DFT results

transition-state theory on PBEsol with r2SCAN+rVV10's prefactor predicts that a single tungsten adatom on molybdenum (110) subjected to 1.5% in-plane biaxial compression (remark: not checked against measurements) has a site-to-site jump frequency per path along the easiest direction at 25 °C of 2.2 s⁻¹, a site-to-site jump frequency per path along the easiest direction at 100 °C of 530 s⁻¹, a site-to-site jump frequency per path along the easiest direction at 250 °C of 280000 s⁻¹ and a site-to-site jump frequency per path along the easiest direction at 400 °C of 8.9e+06 s⁻¹.
optB88-vdW//rev-vdW-DF2 predicts that the reaction Rh(C2H4)(acac)* → Rh(acac)* + C2H4* on Rh(211) (acac: acetylacetonate) (remark: the same calculation in rev-vdW-DF2 missed its lab check) has a forward barrier E_a,fwd, referenced to the adsorbed reactant of 0.42 eV.
transition-state theory on r2SCAN+rVV10 predicts that TiCl4 adsorbed on clean (0001) surface of ruthenium (surface cell area 1.01 nm², p = 10 Pa) has a log10 of the equilibrium fractional coverage of the molecular (non-dissociated) precursor state at 250 °C, ignoring its reactions of 0.0.
r2SCAN + T-matrix and Boltzmann transport gives a substitutional Fe impurity at the Ge site in zinc-blende GeSi (ordered host, defect in charge state 0) (remark: this method missed its lab check; the real, disordered material conducts heat much less well) a κ_lat(300 K) at a defect concentration of 1×10¹⁷ cm⁻³ of 128 W/m·K, a 300 K lattice thermal conductivity at a defect density of 1E18 cm-3 of 127 W/m·K, a phonon contribution to the thermal conductivity at 300 K with 1 × 10¹⁹ defects per cm³ of 120 W/m·K, a κ_ph (T = 300 K, N_def = 1 × 10²⁰ cm⁻³) of 84.6 W/m·K and a lattice thermal conductivity at 300 K for a defect concentration of 1 × 10²¹ cm⁻³ of 33.5 W/m·K.
HSE06 on r2SCAN geometries predicts that an O atom (bonded to 1 In, 1 Ga and 1 Zn; 3.13 Å from the defect) at an O vacancy (charge 0; the missing O was bonded to 1 In and 1 Ga; nearest metals In at 1.6 Å, Ga at 1.6 Å, In at 3.2 Å, Zn at 3.6 Å and Ga at 3.8 Å) in underdense amorphous InGaZnO4 of density 4.75 g/cm³ (remark: such values missed their lab check; a learned potential made the glass) has a ¹⁷O quadrupolar coupling constant C_Q of 3.99 MHz.
HISS gives a dangling bond on nitrogen bridging two silicon atoms, with hydrogen introduced, near the interface of a Si2N2O film on (001)-oriented Si (4.6 Å into the a-Si2N2O from interface 1) (remark: one site in one model; a lower structure may be missing; not checked against measurements) a H binding energy at fixed charge state q = 0 (free-atom reference, positive = bound) of 4.70 eV, an E_b vs. free H atom (E_F = E_V of Si, positive if bound) of 4.64 eV, a hydrogen binding energy referenced to the free atom for a Fermi level in the middle of the silicon band gap (positive when bound) of 3.94 eV and a H detachment energy to a free atom (electron chemical potential at the Si conduction band bottom, positive if bound) of 3.23 eV.
ωB97M-V//ωB97X-D3(BJ) gives the gas-phase reaction CoCp(CO)2 + Si(OH)4 → Co(OSi(OH)3)(CO)2 + CpH (second reactant: a molecular model of a silanol, in a model with no Si-H; surface modeled: silica) (remark: not checked against measurements; the new group bends back onto the metal, which a surface may not allow) a ΔH_rxn at 298 K of 79.0 kJ/mol, a Δ_rG(100 °C, 1 bar) of 68.4 kJ/mol, a Δ_rG(200 °C, 1 bar) of 66.4 kJ/mol, a Δ_rG(300 °C, 1 bar) of 64.5 kJ/mol and a Δ_rG(400 °C, 1 bar) of 62.7 kJ/mol.
r2SCAN+rVV10 gives a full inhibitor layer of 1,3-dimethylimidazol-2-ylidene (bound by IMe → C5H7N2* + ½ H2) on bare TiN(100) (1.78 nm² cell, 3.4 molecules per nm²) a work function of 1.55 eV.
r2SCAN on r2SCAN+rVV10 geometries predicts that reacted AlMe2(OiPr) (split into C4H10AlO (on Al and Ru) and CH3 (on Ru)) on clean RuAl(110) slab (adsorbate coverage of 1.00 per nm²) (remark: other products may be lower) has a work function with the adsorbate present of 3.88 eV.
PBEsol gives Si substituting for Co at the coincidence interface of Si-terminated CoSi2(111) with Ti(0001) (one antisite atom per 0.86 nm², matched at 7:12 surface cells, rotated by 10.9°, Ti strained by -2.2% and -2.2%) (remark: the same calculation in r2SCAN missed its lab check; an idealized interface, with no sites tried inside the Ti; the partner has distorted; the fracture surfaces are metastable; the interface was relaxed in a higher electronic state; the conductor would break within itself first) a Rice–Wang change in the work of separation per antisite atom on the CoSi2 fracture surface (negative if embrittling) of -1.01 eV.
ωB97X-D3(BJ) gives the precursor complex for gas-phase conversion of HfCl4 and Si(NH2)(OSiH3)3 into Hf(NH2)Cl3 and SiCl(OSiH3)3 (singlet; second reactant: a molecular model of an amino group on oxide; surface modeled: silicon oxynitride) an entropy minus the summed entropies of the isolated reactants, all at 1 bar and 298 K of -229.2 J/(mol K), a hafnium–oxygen interatomic distance for the additional bond joining the reactants of 2.33 angstrom, a bond order (Mayer) of the additional Hf···O bonding interaction between the reactants of 0.27 and a sum of Hirshfeld atomic charges Σq over the fragment from reactant 1 of -0.28 e.
r2SCAN+rVV10 gives the reaction Al(hfac)3* + 3 H* (on O) → Al vacancy holding 3 H + Al(hfac)3(g) at a top Al atom (originally bonded to 3 O) on clean surface of amorphous Al2O3 (1.11 nm² supercell) (remark: not checked against measurements; a state may be metastable; crowded by its periodic images; one patch of a glass that a learned potential made) an energy cost of releasing the etch product from the surface into the gas phase of 2.28 eV.
HSE06 (relaxed in HSE06) gives interstitial H in amorphous In-Ga-O with an In/Ga atomic ratio of 3/1 (180-atom supercell, sample 1, E_F at the CBM, referenced to ½H2) (remark: a learned potential made the glass; the activation energy is too high, to judge by measurements) a combined formation (lowest) and long-range migration energy, E_f + E_b, in the +1 charge state of -0.05 eV.
RPBE at r2SCAN's lattice gives the C–O complex (C_i–O_i) in 4H-SiC (4H polytype, charge +2, Cs symmetry, local vibrational mode: the 3rd highest of 6 found about its light atoms) (remark: further local modes may be missing) a harm. freq. of 1032 1/cm.
HSE06 predicts that V_O defect in amorphous In-Ga-Zn oxide, In/Ga/Zn = 4/1/1 (174-atom supercell, sample 7, E_F at the CBM, referenced to ½O2) (remark: a learned potential made the glass; not checked against measurements) has a minimum formation energy among the sites for charge +2 of 1.71 eV.
PBE0-D3(BJ)//ωB97X-D3(BJ) gives gaseous VF (name: vanadium monofluoride) (remark: not checked against measurements) a vertical IP of 7.56 eV, an AIE of 7.49 eV, an EA (vertical) of 0.74 eV, an adiabatic electron affinity (EA_a) of 0.75 eV and an anion vertical detachment energy of 0.79 eV.
RPBE at r2SCAN's lattice predicts that Si on As's site in zinc-blende GaAs [F-43m] (charge -1, Td symmetry) has a mean bond length d_Si–Ga from the defect Si to its 4 nearest Ga atoms (64-atom host supercell, 1×1×1 k-mesh) of 2.366 angstrom.
ωB97X-D3(BJ) predicts that gaseous SrI2⁺ (doublet, rearranged, cation of: strontium diiodide) has a Sr-I distance (min.) of 2.930 angstrom and a θ_I-Sr-I of 66 °.
PBEsol ΔSCF on r2SCAN+rVV10 geometries gives a C atom (bonded to 3 H and N; one of 2 alike) of intact adsorbed HNMe2 on pristine copper (111) substrate (adsorbate coverage of 1.14 per nm²) (remark: not checked against measurements) a core-level C 1s binding-energy shift (relative to C bonded to 3 H and N in gaseous HNMe2, after adding the adsorbate-free surface's work function) of -0.79 eV.
r2SCAN+rVV10 predicts that HfO2 in the tetragonal P42/nmc structure with Ni replacing 9.38% of the cations, charge-balanced by vacancies on 4.69% of the O sites (fully relaxed Hf29Ni3O61 supercell, one special quasi-random structure) (remark: not checked against measurements; the tetragonal cell is distorted, and is tetragonal only on average) has a minimum pseudocubic lattice parameter of 5.059 angstrom, a middle pseudocubic lattice parameter of 5.061 angstrom and a largest of the three pseudocubic cell lengths of 5.067 angstrom.
r2SCAN+rVV10 predicts that the etch step (*O)2(*SiH)SiH + F2(g) → (*O)(*SiH)SiHF + *OF (F2 breaking the Si-O back bond; O inserted in two of its back bonds) on silicon (100) surface in the 2×1 reconstruction with one hydrogen atom at each end of every dimer (cell area 1.18 nm²) (remark: its k-points omit Γ, so the gap may be too wide) has a highest occupied level of the slab relative to the vacuum level before reaction of -5.26 eV, a vacuum-referenced lowest unoccupied eigenvalue of the slab prior to the step of -3.48 eV, an E_HOMO − E_vac of the slab (after the step, any gaseous product desorbed) of -5.55 eV and an E_LUMO of the reacted slab (E_vac = 0, any gas product removed) of -3.99 eV.
r2SCAN with semicore states predicts that an O atom (bonded to 4 In at 2.09 to 2.40 Å) (the lower in coupling of 2 such) in amorphous indium zinc oxide with an atomic In:Zn ratio of 5:1 (pristine structure from quench run 2) (remark: such values missed their lab check; a learned potential made the glass; the sign means little, as η is near 1) has a ¹⁷O quadrupolar coupling constant C_Q of 2.68 MHz.
HSE06 on r2SCAN geometries gives a Zn atom (bonded to 4 O; 3.52 Å from the defect) at interstitial H (charge -1; as H on metal; nearest metals Ga at 1.7 Å, In at 1.9 Å, In at 3.0 Å, Ga at 3.0 Å and In at 3.2 Å) in amorphous oxide with a metal composition of In:Ga:Zn = 2:1:2 (remark: such values missed their lab check; a learned potential made the glass; usually not the lowest form at this charge) a ⁶⁷Zn C_Q of 18.2 MHz.
rev-vdW-DF2 predicts that the reaction SiF3CH3* → CH3* + SiF3* on Ru/Si-terminated CsCl-type RuSi(110) (remark: DFT didn't follow the whole path) has a TS C···Si distance (bond cleavage) of 1.95 angstrom, an imaginary frequency of the transition state (magnitude, rigid slab) of 119 1/cm, a Q_ads^TS (Bader, net) of -0.19 e and a ΔZPE‡ (forward) of -0.03 eV.
ωB97M-V/SMD//B3LYP-D4 gives the second intermediate in the aqueous cleavage of the Si-N bond of Si(CH3)(NH2)2-NHSiH3 (a cluster model of SiCN) by F⁻ (3 further explicit waters, etchant at 1 mol/L, associative path; at this point: adduct) a Si(central)–N(leaving) Wiberg index of 0.34, an IAO charge on the central Si atom of 1.71 e, a leaving N atom charge (IAO) of -0.97 e and a Wiberg bond order of the new Si–F bond of 0.48.
HSE06 gives a substitutional C impurity at the O site in monoclinic ZrHfO4 [No. 7] (polar orthorhombic phase, Hf and Zr in alternate (001) planes, charge +1, spin 1/2, on the O site with 2 Hf and 2 Zr at a mean 2.19 Å, about C1 symmetry, nucleus: O with 2 Zr at 2.04 to 2.18 Å and 1 Hf at 2.10 Å, 2.72 Å from the atom with the most spin) (remark: this charge is never the stable one) a site-projected net spin of p character (PAW sphere) of 0.022 electrons.
ωB97M(2)//PBE0-D3(BJ) gives gaseous MoOI2 an energy of the broken-symmetry singlet relative to the triplet of 28.3 kJ/mol.
r2SCAN-D4//ωB97X-D3(BJ) gives the gas-phase dissociative electron attachment e⁻ + ZnEt(NEt2) → ZnEt⁻ + NEt2 (remark: not checked against measurements) a reaction threshold energy from thermochemistry at 0 K of 2.14 eV.
r2SCAN+rVV10 predicts that the band of the wag of NH2 bonded to Si (mixed with the Si-N stretch of NH2 bonded to Si; 2 modes per cell) at the reacting site after the step N-H* + HfCl4 → N-HfCl3* + HCl on NH2-terminated α-cristobalite SiO2(101) (4.9 NH2/nm²) (1.6 nm² surface cell) (remark: such values missed their lab check in r2SCAN+rVV10; one of several forms of this termination; the product may have lower forms; less sure, as it couples to atoms that were held) has a harmonic vibrational frequency (intensity-weighted average) of 610 1/cm and a harmonic frequency ω of the deuterated analog (D for H) of 478 1/cm.
binary-encounter-Bethe (BEB) theory on Hartree-Fock orbitals with an ωB97M-V threshold predicts that gaseous BCl2(OPh) (name: dichloro(phenoxy)borane) (remark: not checked against measurements) has a σ_ion (total, electron impact, 10 eV) of 0.181 Å², a σ_ion (total, electron impact, 12 eV) of 0.830 Å², a σ_ion (total, electron impact, 15 eV) of 2.52 Å², a σ_ion (total, electron impact, 20 eV) of 6.64 Å², a σ_ion (total, electron impact, 30 eV) of 13.1 Å² and a σ_ion (total, electron impact, 50 eV) of 18.9 Å².
r²SCAN predicts that an O vacancy in rutile GeO2 (lowest-energy configuration for each charge state) (remark: not checked against measurements) has a min eig(P_ij), elastic dipole tensor, q = +2, E_F − E_VBM = 0 (positive for expansion) of -4.5 eV, an intermediate principal value of the elastic dipole tensor (positive = expansive) for charge state +2, Fermi level at the VBM of 7.2 eV and a highest principal component of the elastic dipole tensor, P_max (charge state +2, Fermi level at the valence band maximum, positive for expansion of the host) of 13.3 eV.
r²SCAN predicts that an O atom (bonded to 3 In and 1 Zn; 3.42 Å from the defect) at an O vacancy (charge +2; the missing O was bonded to 2 In and 1 Ga; nearest metals In at 2.2 Å, In at 2.5 Å, Ga at 3.0 Å, Ga at 3.1 Å and In at 3.3 Å) in amorphous oxide with a metal composition of In:Ga:Zn = 3:1:2 (remark: not checked against measurements; a learned potential made the glass; includes a lasting rearrangement of the glass; without the cell's charged background, about 0.2 eV higher per unit of positive charge; with the core hole its sign may differ) has an O 1s XPS binding energy shift (initial-state approximation) referenced to the mean of all O sites in the defect-free film of 0.12 eV and an initial-state contribution to the O 1s binding energy shift, referenced to the same atom with no defect present of 0.03 eV.